{"compound": "hexagonal AuCu₅", "space_group": "P6̄2m", "system": "with the lattice vectors of AuZn₅", "method": "DFT-HSE06", "D(E) averaged from about 0.2 eV below to about 0.2 eV above E_F [states/eV per atom]": 0.257}
{"compound": "Cu2PdZn4", "space_group": "I4/mmm", "method": "DFT-r2SCAN", "calculated E_gap [eV]": 0.0}
{"compound": "monoclinic Sr₂ZnAl₃", "space_group": "Cm", "method": "HSE03", "calculated E_gap [eV]": 0.0}
{"compound": "orthorhombic Al₃As₂Sb", "space_group": "Imm2", "method": "DFT-r2SCAN", "electron band mass [m0]": 0.33}
{"compound": "rhombohedral MgLa₂GeO₆", "space_group": "R3̄", "system": "uniaxial strain ∥ [112̄0]: +2%", "method": "DFT (LDA)", "cell volume per atom [Å³ per atom]": 11}
{"compound": "orthorhombic Ta₂NbMn₃Co₃Ga₃", "space_group": "Imm2", "method": "SG4", "D(E) averaged from about 0.4 eV below to about 0.4 eV above E_F [states/eV per atom]": 0.523, "TaMnCoGa–NbMnCoGa mixing energy (F4̄3m endmembers as reference) [meV atom⁻¹]": -0.195}
{"compound": "trigonal Ti₄Se₅Te₃", "space_group": "P3m1", "system": "with the lattice vectors of Mo₄Se₅Te₃", "method": "r²SCAN+rVV10", "D(E) averaged from about 0.4 eV below to about 0.4 eV above E_F [states/eV per atom]": 0.632}
{"compound": "HfTaNb7", "space_group": "Cm", "method": "PET-OMat-S (machine-learned potential)", "transverse wave speed c_T in a polycrystalline solid [km/s]": 1.392, "Debye temperature from elastic constants [K]": 177.7}